compound & symmetry & functional & computed smallest direct gap [eV] \\
\hline
K1 La1 O6 Zr2 & Fm3̄m, No. 225 & HSEsol & 4.286 \\